Computed values

r²SCAN gives Ru substituting for Sc at the coincidence interface of Al3Sc(111) with Ru(0001) (A = 0.87 nm² per solute, coincidence lattice of 3:13 surface meshes, azimuthal rotation 16.1°, Ru strained by 2.7% and 2.7%) (remark: this method missed its lab check; an idealized interface, with no sites tried inside the Ru; the conductor would break within itself first) a Rice-Wang change in the work of separation per solute atom (negative if embrittling) (solute on the Ru fracture surface) of 3.62 eV and a change in the work of separation per area (solute on the Ru fracture surface) of 0.67 J/m².
RPBE gives an O vacancy near the interface of monoclinic HfO2(001) on amorphous SiO2 (0.5 Å into the monoclinic HfO2 from interface 2, total charge 0, reaction: the O vacancy + H2 → 2 H on its cations) (remark: one path at one site in one model; the start is hardly a minimum; not checked against measurements) an energy of the initial state relative to the neutral site alone and H2 in the gas of 1.68 eV.
RPBE//rev-vdW-DF2 gives AlClI$_{2}$ adsorbed on the Al-terminated NiAl(100) surface (remark: the same calculation in rev-vdW-DF2 missed its lab check on binding energies; some starts fell apart, so it may be short-lived) a harmonic free energy of adsorption at 10 Pa (200 °C) of -0.71 eV, a harmonic free energy of adsorption at 10 Pa (300 °C) of -0.44 eV and a harmonic free energy of adsorption at 10 Pa (400 °C) of -0.18 eV.
LDA predicts that zinc blende AlN with Zn on 25% of the cation sites and Sn on 25% of the cation sites (stress-free, one quasi-random Al24Zn12Sn12N48 cell) (remark: not checked against measurements) has an energy relative to the wurtzite phase of 0.2 meV per formula unit.
rev-vdW-DF2 predicts that SiBr$_{2}$I$_{2}$* → SiBr$_{2}$I* + I* on the Si-terminated Mo$_{5}$Si$_{3}$(110) surface (remark: this method missed its lab check; a much lower path may exist; DFT didn't follow the whole path) has an activation barrier from the adsorbed reactant of 1.70 eV and an energy of the transition state relative to the gas-phase reactant of -0.79 eV.
r²SCAN gives an O atom (bonded to 2 In, 1 Ga and 1 Zn; 2.99 Å from the defect) at an O vacancy holding two H (charge 0; as two H on metals; the missing O was bonded to 2 Ga and 1 Zn; nearest metals Zn at 1.7 Å, Ga at 1.9 Å, Ga at 2.1 Å, Ga at 3.1 Å and Zn at 3.3 Å) in a-InGaZnO (In:Ga:Zn = 1:2:1) (remark: such values missed their lab check; a learned potential made the glass) a quadrupole coupling C_Q of ¹⁷O of 1.40 MHz and a field-gradient asymmetry η of 0.71.
ωB97M-V//r²SCAN+rVV10 with a CCSD(T) cluster correction gives the reaction AsH3(g) + H* → AsH2* + H2(g) (exchange with a surface group; the two bonds swap partners) at a surface Ge atom on H-covered Ge(001)-2×1 (2.56 nm² cell) (remark: not checked against measurements) an activation barrier (from the adsorbed state) of 2.27 eV, a transition-state energy (relative to the separated reactants) of 2.00 eV, a reverse barrier (from the adsorbed products) of 2.54 eV and an overall barrier (largest rise from any state to a later one, desorption included) of 2.27 eV.
rev-vdW-DF2//r²SCAN+rVV10 predicts that the ligand transfer F* + SiFCl3 → Cl* + SiF2Cl2, which hands Cl to a top Zn atom (originally bonded to 4 F and 1 O) on fluorinated wurtzite ZnO(10-10) with 11.9 F/nm² (1.34 nm² supercell) (remark: not checked against measurements; the surface is metastable, as it has a lower form) has an adsorption energy before reaction (negative if bound) of -0.38 eV, a reaction energy (from the separated reactants to the separated products) of -1.02 eV, a reaction energy (from the separated reactants to the adsorbed products, before desorption) of -1.34 eV and a desorption energy of the gaseous product of 0.32 eV.
r²SCAN+rVV10//rev-vdW-DF2 gives the reaction CH3N(CH3)CH2CH2NCH* → CH3N(CH3)CH2CH2N* + CH* on Al-terminated Ni2Al3(10-11) (remark: not checked against measurements) a reaction energy (each species adsorbed separately) of -1.63 eV.
PBE0-D3(BJ)//ωB97X-D3(BJ) gives the reactant complex of the gas-phase ligand exchange Sc(C2H5)Br2 + Zn(C2H5)2 → Sc(C2H5)2Br + Zn(C2H5)Br (singlet) (remark: not checked against measurements) an enthalpy at 298 K relative to the separated reactants of -129.0 kJ/mol.
HSE06 on r²SCAN geometries gives an O atom (bonded to 1 Ga and 2 Zn; 3.64 Å from the defect) at an O vacancy (charge +2; the missing O was bonded to 3 Ga; nearest metals Ga at 1.8 Å, Ga at 2.2 Å, Ga at 2.5 Å, Zn at 2.9 Å and Zn at 3.8 Å) in amorphous GaZnO_x (Ga/Zn = 1/1) (remark: such values missed their lab check; a learned potential made the glass; includes a lasting rearrangement of the glass) a quadrupole coupling C_Q of ¹⁷O of 5.76 MHz.
LAK on r²SCAN geometries gives a Zn atom (neighbours O at 1.99, 2.05 and 2.06 Å; H at 1.60 Å; nearest metal Zn at 2.70 Å; 1.6 Å from the defect) at an O vacancy holding two H (charge 0; as two H on metals; the missing O was bonded to 2 In and 2 Zn; nearest metals In at 2.2 Å, In at 2.2 Å, Zn at 2.4 Å, Zn at 3.1 Å and Zn at 3.1 Å) in a-InGaZnO (In:Ga:Zn = 2:1:3) (remark: such values missed their lab check; a learned potential made the glass) a quadrupole coupling C_Q of ⁶⁷Zn of -22.4 MHz and a field-gradient asymmetry η of 0.64.
PBEsol on HSE06 geometries gives Sc on Hf's site next to W on Hf's site in HfZrO4 (space group Pc) (polar orthorhombic phase, Hf and Zr in alternate (001) planes, charge 0, spin 1/2, about C1 symmetry, nucleus: W with 7 O at 1.94 to 2.23 Å, part of the defect and with the most spin) (remark: transition-metal guests' couplings missed their lab check; the orbital term is left out, and may be large; the isotropic part lacks core polarization) an axial ¹⁸³W hyperfine coupling b (A∥ = a + 2b) of -33.2 MHz.
HSE06 ΔSCF on r²SCAN+rVV10 geometries gives a Co atom (bonded to 7 C, and to Hf of the surface) of intact adsorbed CoCp(CO)2 on bare, unpassivated (-111) surface of the monoclinic polymorph of HfO$_{2}$ (surface coverage 0.76 nm⁻²) (remark: not checked against measurements; less sure for a transition metal in a compound) a core-level Co 2p3/2 binding-energy shift (relative to Co bonded to 7 C in gaseous CoCp(CO)2) of -1.11 eV.
r²SCAN-D4//ωB97X-D3(BJ) predicts that the homogeneous gas-phase protolytic reaction between ZrCl$_{3}$I and HI producing ZrCl$_{2}$I$_{2}$ and HCl (remark: the same calculation in ωB97M-V missed its lab check on transition metals' reaction enthalpies) has a reaction enthalpy at 298 K of 14.8 kJ/mol.
rev-vdW-DF2 predicts that solid Pt(C9H12F6NO2)2 (C9H12F6NO2 has SMILES COCCN=C(C)CC([O-])(C(F)(F)F)C(F)(F)F) (molecular solid, space group P-1, 1 formula unit in the primitive cell, assumed isostructural with the palladium analog) (remark: this method missed its lab check on differences between like compounds; probably too high, as the crystal has no thermal expansion or disorder) has a sublimation entropy at 298 K and 1 bar of 268 J/(mol K).
r²SCAN predicts that the (H$_\text{i}$ + Li$_\text{Ga}$) complex in β-Ga$_{2}$O$_{3}$ (4-coordinate Ga site, mean Ga–O bond length 1.84 Å, spin-only moments 1 μB (charge 0) and 0 μB (charge -1)) (remark: such energies were too low in their lab check) has a vertical emission energy if radiative (electron capture at charge 0) of 1.27 eV.
HSE06 gives interstitial O near the interface of SiO2 on Si0.75Ge0.25(001) strained to Si (1.9 Å into the amorphous SiO2 from interface 1, bonded to 1 Ge + 2 Si at charge +1, bonded to 2 Si at charge -2) (remark: one site in one model; its depth differs with its charge; this method missed its lab check) an effective correlation energy U (charge 0) of 3.76 eV.
optB88-vdW predicts that hexagonal BN (space group No. 194) (layered hexagonal, shear on the (0001) plane toward [2-1-10], all other stress components held at zero) has a true shear stress (at 1.4% shear strain) of 0.07 GPa, a true shear stress (at 3.5% shear strain) of 0.18 GPa, a true shear stress (at 7% shear strain) of 0.31 GPa, a true shear stress (at 8.8% shear strain) of 0.34 GPa, a true shear stress (at 10.5% shear strain) of 0.35 GPa and a true shear stress (at 11.5% shear strain) of 0.36 GPa.
r²SCAN-D4/SMD//B3LYP-D4 with no outer waters gives the aqueous-phase reaction of [Mn(NO$_{3}$)(H$_{2}$O)$_{5}$]⁺ with NO$_{3}$⁻ giving [Mn(NO$_{3}$)$_{2}$(H$_{2}$O)$_{4}$] + H$_{2}$O (ligand, in any protonation state: nitrate) (remark: the same calculation in ωB97M-V/SMD missed its lab check; the method's mean absolute error on like measurements is 10.1 log units) a log10 of the binding constant at 25 °C of 1.7.
HSE06 gives a Pt$_\text{i}$ center in cubic ordered In$_{0.75}$Al$_{0.25}$As (space group No. 215) (ordered alloy) (remark: a lower state may be missing; this method missed its lab check on levels) an emission width at 300 K (electron capture at charge +1) of 0.29 eV.
r²SCAN+rVV10 gives the band of the antisymmetric C-H stretch of CH3 bonded to Al and Ir (the lower in wavenumber of 2 such; one mode per cell) at the reacting site before the step Cl* + AlMe2* → AlMe2Cl (earlier: AlMe2Cl monomer dissociates at its bond to Cl) on bare iridium (111) substrate (1.0 nm² surface cell) (remark: such values missed their lab check in r2SCAN+rVV10) a harmonic wavenumber of 3026 cm-1, an anharmonic wavenumber (Morse estimate) of 2894 cm-1 and a harmonic wavenumber with D in place of H of 2241 cm-1.
HSE06 on r²SCAN geometries gives a Ga atom (bonded to 4 O; 3.77 Å from the defect) at an O vacancy (charge 0; the missing O was bonded to 1 Ga and 2 Zn; nearest metals Zn at 1.5 Å, Ga at 1.7 Å, Zn at 1.9 Å, Ga at 3.2 Å and In at 3.6 Å) in amorphous In-Ga-Zn oxide (In:Ga:Zn = 1:4:1) (remark: such values missed their lab check; a learned potential made the glass; includes a lasting rearrangement of the glass; the sign means little, as η is near 1) a quadrupole coupling C_Q of ⁷¹Ga of -25.3 MHz.
B3LYP-D4/C-PCM predicts that the third intermediate in the aqueous cleavage of the Hf-N bond of Hf(OH)3-NHHf(OH)3 (a cluster model of the oxidised surface of a nitride of Hf) by H2O2 (keeping its O-O bond) (3 further explicit waters, etchant at 1 mol/L, a path on which the metal first binds the new group; at this point: with the bond whole and a new group other than water on the metal) has a Hf-N distance (bond to the leaving group) of 2.280 Å.
HISS predicts that Zn on Ga's site next to a vacancy of As in zinc-blende GaAs (space group F-43m) (net spin 1 μB at charge +1 and 0 μB at charge 0, in a metastable form at charge 0) (remark: one charge is never the lowest (negative U); from an extrapolated curve; such values missed their lab check) has a relaxation energy (charge +1, from the geometry of charge 0) of 0.86 eV.
r²SCAN gives cubic Al$_{3}$Sc (space group No. 221) (L1₂ structure, shear on (001) along [110], all other stresses relaxed) a strain energy (at 1.4% shear strain) of 0.9 meV/atom, a strain energy (at 3.5% shear strain) of 5.6 meV/atom, a strain energy (at 7% shear strain) of 21.6 meV/atom, a strain energy (at 10.5% shear strain) of 46.8 meV/atom, a strain energy (at 14% shear strain) of 80.5 meV/atom and a strain energy (at 17.5% shear strain) of 119.8 meV/atom.
r²SCAN predicts that an O atom (bonded to 1 In and 2 Ga; 2.80 Å from the defect) at an O vacancy holding two H (charge 0; as two H on metals; the missing O was bonded to 1 In and 3 Zn; nearest metals Zn at 1.8 Å, In at 1.9 Å, Zn at 2.0 Å, Zn at 3.2 Å and Zn at 3.2 Å) in amorphous InGaZnO4 of low density (4.75 g/cm³) (remark: not checked against measurements; a learned potential made the glass; includes a lasting rearrangement of the glass; with the core hole its sign may differ) has an initial-state O 1s binding-energy shift (relative to its element's mean in the defect-free film) of 0.03 eV and an initial-state O 1s binding-energy shift (relative to the same atom without the defect) of -0.13 eV.
TASK on r²SCAN geometries gives diamond (Fd-3m structure) in which tin substitutes for 1.56% of the carbon atoms (2.8×10²¹ impurities per cubic centimeter) (periodic neutral impurities, r2SCAN lattice of the undoped host, spin-orbit coupling neglected) (remark: not checked against measurements) a number of free carriers per dopant in the host's bands of 0.00.
transition-state theory with Eckart tunneling on ωB97M-V//ωB97X-D3(BJ) predicts that the gas-phase oxidative addition Pt(CH2CHCH2)2 + CH4 → PtH(CH2CHCH2)2(CH3) (remark: this method missed its lab check on rates; may be far slower at low pressure) has a log10 of the reaction probability per collision (100 °C, high-pressure limit) of -28.8, a log10 of the reaction probability per collision (200 °C, high-pressure limit) of -23.5, a log10 of the reaction probability per collision (300 °C, high-pressure limit) of -19.9 and a log10 of the reaction probability per collision (400 °C, high-pressure limit) of -17.4.
harmonic transition-state theory on r²SCAN+rVV10//rev-vdW-DF2 gives the reaction TiF4* + H* → TiF3* + HF* on Al-terminated γ-TiAl(110) precovered with 8.8 H per nm² (supercell area of 1.37 nm²) (remark: the same calculation in rev-vdW-DF2 missed its lab check on clean surfaces' barriers; the energy of spin polarization is rev-vdW-DF2's; a lower path, on which other bonds change too, may exist; only an estimate, as no saddle converged; the slab's lower magnetic state isn't used; may be too fast, as any rise to the separated fragments isn't counted) a log10 of the forward rate constant in s⁻¹ (200 °C, per site at unit coverages) of -12.4, a log10 of the forward rate constant in s⁻¹ (300 °C, per site at unit coverages) of -7.8 and a log10 of the forward rate constant in s⁻¹ (400 °C, per site at unit coverages) of -4.6.
rev-vdW-DF2 predicts that CC(O)O adsorbed on Ru(10-15) precovered with 14.8 O per nm² (1.35 nm² cell) (remark: the layer rearranges into a higher form than its reference, and a lower one may exist; the search may have missed a lower arrangement of the layer) has a shortest bond from adsorbate C to surface Ru of 2.07 Å, a shortest bond from adsorbate O to surface Ru of 2.05 Å, a C-C bond length within the adsorbate of 1.53 Å and a longest C-O bond length within the adsorbate of 1.33 Å.
HSE06 predicts that the (V$_\text{Mg}$ + Na$_\text{Mg}$) complex in MgO (charge 0, spin 3/2, about Cs symmetry, nucleus: Mg with 6 O at 2.00 to 2.22 Å, 4.7 Å from the atom with the most spin) (remark: the isotropic part lacks core polarization) has an isotropic ²⁵Mg hyperfine coupling a of 1.94 MHz and an axial ²⁵Mg hyperfine coupling b (A∥ = a + 2b) of -0.28 MHz.